r2SCAN+rVV10 predicts that wurtzite GaN alloyed with Sc at 41.7% of the cation sites ((0001) film at +2% biaxial strain, one quasi-random Ga28Sc20N48 cell) has a density of 4.837 g/cm³, an effective polar phonon frequency (perpendicular to c) of 519 cm-1 and an effective polar phonon frequency (along c) of 412 cm-1.
scalar-relativistic r2SCAN gives an isolated neutral B–Cs atom pair (lowest electronic state found, spin-unrestricted) an expectation value of S² (1.2 Å apart) of 2.03, an expectation value of S² (1.3 Å apart) of 2.03, an expectation value of S² (1.4 Å apart) of 2.03, an expectation value of S² (1.5 Å apart) of 2.03, an expectation value of S² (1.6 Å apart) of 2.03 and an expectation value of S² (1.8 Å apart) of 2.03.
r2SCAN+rVV10 gives Al/Mo co-substituted anatase TiO2 with 2 Al and 1 Mo on the Ti sublattice per 8 f.u. (lowest arrangement found, stress-free, space group Cm) (remark: not checked against measurements) a largest displacement of O from its ideal site of 0.11 Å.
HSE06 gives a Ga vacancy defect in β-Ga2O3 (C2/m) (charge +1, spin 1, on the Ga site with 4 O at a mean 1.84 Å, about C1 symmetry, nucleus: Ga with 6 O at 1.91 to 2.08 Å, 1.99 Å from the atom with the most spin) (remark: a lower, rearranged state exists; the state is in doubt; the isotropic part lacks core polarization) an isotropic ⁶⁹Ga hyperfine coupling a of -39.3 MHz and an axial ⁶⁹Ga hyperfine coupling b (A∥ = a + 2b) of -0.40 MHz.
rev-vdW-DF2 predicts that the reaction MoOCl3* → MoOCl2* + Cl* on Si-terminated tetragonal MoSi2(112) (remark: it probably has a faster way to split) has a Mo-Cl distance in the transition state (breaking bond) of 3.07 Å, a magnitude of the transition state's imaginary frequency (rigid slab) of 53 cm-1, a net Bader charge on the adsorbate in the transition state of -2.29 e and a zero-point correction to the forward barrier of -0.01 eV.
transition-state theory on rev-vdW-DF2//r2SCAN+rVV10 predicts that the reaction O-H* + Ru(acac)2(CO)2 → O-Ru(acac)(CO)2* + Hacac (Ru(acac)2(CO)2 = bis(acetylacetonato)dicarbonylruthenium) at a full inhibitor layer of (dimethylamino)trimethylsilane (bound by SiMe3(NMe2) + H* → SiC3H9* + C2H7N; 0.7 per nm²) on model SiOCH: methylated a-SiO2, 2.8 Si-CH3 nm⁻², 1.4 OH nm⁻² (1.45 nm² cell, gas at 10 Pa) (remark: not checked against measurements; from a constrained structure, not a true saddle; one patch of a glass that a learned potential made; the slab may have a lower form; the top may be a constrained point on the way into the layer; with estimated vibrations) has a Arrhenius activation energy of the reaction from the adsorbed state (250 °C) of 2.22 eV, a log10 of the rate constant of the reaction from the adsorbed state in s⁻¹ (250 °C) of -9.7, a log10 of the reverse rate constant in s⁻¹ (250 °C) of 4.4 and a log10 of the reaction probability per collision (250 °C) of -20.8.
r2SCAN on r2SCAN+rVV10 geometries gives a Si atom (bonded to O and 3 C) of intact adsorbed SiMe3(OMe) on bare Ru(0001) surface (coverage 0.99 per nm²) (remark: the hole is probably overscreened in this small cell) a Bader charge of Si (with the core hole, counting its charge) of 2.20 e and an adsorbate's gain of Bader electrons with the core hole (which overstates the charge transfer) of 0.39.
HSE06 on r2SCAN geometries predicts that an In atom (bonded to 5 O at 2.08 to 2.17 Å) in amorphous In-Ga oxide (In:Ga = 3:1) (defect-free, quenched sample 4) (remark: such values missed their lab check, which had only other elements; a learned potential made the glass) has a quadrupole coupling C_Q of ¹¹⁵In of 200 MHz.
r2SCAN+rVV10 gives a (0001)-cut slab of B4 (wurtzite, P63mc) ZnO with 2 cationic layers and vacuum on both sides (2×2 cell, with 1 × (O²⁻ added on the positive face and O²⁻ taken off on the negative face) per 36 Å² cell, faces named by its polarization as cut) (remark: not checked against measurements; the film left that phase as it relaxed, and what it became depends on the search; the phase may yet survive in DFT; rough, as the bare film leaves this phase) an energy change from the bare film (per pair of charges put on the faces, negative if favorable) of -0.018 eV.
HSE06 gives (Zn, Ge)-codoped w-AlN with Zn on 25% and Ge on 25% of cation sites (stress-free, one quasi-random Al24Zn12Ge12N48 cell) a longitudinal sound speed along c at open circuit of 9.05 km/s.
r2SCAN ΔSCF on HSE06 geometries predicts that a Si atom (bonded to 1 H at 1.51 Å, 1 O at 1.64 Å and 2 Si at 2.34 Å; bonded to the added H; 1.3 Å into the Si from the interface) at a regular Si-Si bond with added 2 H (charge 0; 1.3 Å into the Si from the interface) in a stack of nitrided SiO2 on Si(001) (remark: atoms' shifts narrowly missed their lab check; one small model of the interface; the frozen core made Si's shifts 12% too large in test molecules) has a core-level Si 2p binding-energy shift (relative to the mean line inside the Si without the defect) of 1.24 eV.
r2SCAN predicts that a substitutional Ga impurity in Ir (Fm-3m) has a relaxation volume (216-site supercell) of -0.1 Å³, a distance from the defect atom to the nearest Ir atom of 2.72 Å and a Bader charge of the Ga defect atom of 0.94 e.
rev-vdW-DF2 gives the reaction Zr(N(CH3)2)2* → Zr(N(CH3)2)* + N(CH3)2* on Si-terminated ZrSi2(021) (axes c < a < b) a Zr-N distance in the transition state (breaking bond) of 3.39 Å, a magnitude of the transition state's imaginary frequency (rigid slab) of 118 cm-1, a net Bader charge on the adsorbate in the transition state of 0.19 e and a zero-point correction to the forward barrier of 0.00 eV.
RPBE on rescaled r2SCAN geometries gives an isolated [100] wire in vacuum, 0.61 nm in diameter, of NiSi2 (Fm-3m) (12 atoms per repeat, as Ni4Si8) (remark: partly reconstructed from the ideal cut; run without spin, though it may be magnetic) a density of states at the Fermi level of 0.663 states/(eV atom).
r2SCAN+rVV10 predicts that H replacing Se in wurtzite CdSe (P6_3mc) has a distance from the H atom to its nearest neighbour, Cd (charge +1) of 1.91 Å and a displacement of the H atom from the lattice site (charge +1) of 0.83 Å.
r2SCAN gives Cl substituting for Al at the metastable form of the coincidence interface of IrAl(110) with O-terminated α-quartz SiO2(0001) (one solute atom per 1.27 nm², matched at 10:6 surface cells, rotated by 0°, SiO2 strained by 1.4% and -0.6%) (remark: not checked against measurements; an idealized interface, with no sites tried inside the SiO2; the partner has distorted; the clean interface may be only metastable; the host has moments that may be an artifact; a lower, rearranged form isn't counted; the conductor would break within itself first; the fracture surfaces are metastable; the bare oxygen-rich face may have a lower form) a free-surface segregation energy from a substitutional site in bulk IrAl (negative if bound) (solute on the IrAl fracture surface) of -8.63 eV.
PBEsol ΔSCF on r2SCAN+rVV10 geometries gives an N atom (bonded to H, C and N, and to Ti of the surface) of intact adsorbed benzotriazole on bare C54-TiSi2(001) (coverage 0.64 per nm²) (remark: its lab check passed, but had no case like this; the thin slab distorts; the surface is metastable, as it has a lower form) a core-level N 1s binding energy (from the Fermi level, calibrated to one measured line) of 400.77 eV.
LAK on r2SCAN geometries gives a Ga atom (bonded to 4 O at 1.82 to 1.86 Å) in non-crystalline In–Ga–Zn oxide with [In]:[Ga]:[Zn] = 1:2:1 (defect-free, quenched sample 2) (remark: such values missed their lab check; a learned potential made the glass) a quadrupole coupling C_Q of ⁷¹Ga of -15.0 MHz.
B3LYP-D4/C-PCM gives the first intermediate in the aqueous cleavage of the Si-N bond of Si(NH2)2F-NHSiH3 (a cluster model of silicon nitride) by F⁻ with NH4⁺ (3 further explicit waters, etchant at 1 mol/L, its parts already together, associative path; at this point: adduct) a Si-N distance (bond to the leaving group) of 1.743 Å.
B3LYP-D4/C-PCM with no outer waters gives aqueous [Hf(H3SiO4)(OH)(H2O)5]²⁺ (distorted pentagonal bipyramidal, singlet, ligand bound by 1 O, protonated at O ×3; ligand, in any protonation state: silicate) a O-H bond length of the most positive H of 0.972 Å, a zero-point energy of 482.1 kJ/mol and a coordination number of Hf of 7.
HSE06-D3(BJ)//r2SCAN+rVV10 predicts that the reaction Hacac → acac* + H* (by O-H scission, opening one of the surface's Si-N bonds; Hacac = acetylacetone (enol)) on amorphous Si3N4 surface with 4.3 NH2 nm⁻² and 4.3 NH nm⁻² (1.16 nm² cell) (remark: not checked against measurements; its edge-sharing tetrahedra may be unusually reactive; one patch of a glass that a learned potential made; the slab has a lower form) has a reaction energy (from the separated reactants to the adsorbed products) of -0.65 eV.
r2SCAN+rVV10 gives isopropoxodimethylaluminium adsorbed on a full inhibitor layer of acetylacetone (enol) (bound by Hacac + OH* → C5H7O2* + H2O; 3.6 per nm²), less one molecule per cell, on amorphous Al2O3 surface bearing 7.2 OH groups per nm² (1.11 nm² cell) (remark: not checked against measurements; a better pose may have been missed; one patch of a glass that a learned potential made; the slab has a lower form) a molecular adsorption energy (negative if bound) of -1.47 eV.
HSE06 at r2SCAN's lattice gives interstitial H next to interstitial N in 4H-SiC (P63mc) (4H polytype, charge +1, Cs symmetry, local vibrational mode: the 2nd highest of 5, a bend or wag of H across its bond to C) a harmonic wavenumber of 1527 cm-1.
r2SCAN gives one Cl atom replacing one O atom in amorphous Ga-Zn oxide (Ga:Zn atomic ratio 1:5) (remark: a learned potential made the glass; not checked against measurements; some of its traps are shallow in r2SCAN, and may ionise in a larger cell) a standard deviation over sites of the transition level (+1/-1) of 0.42 eV.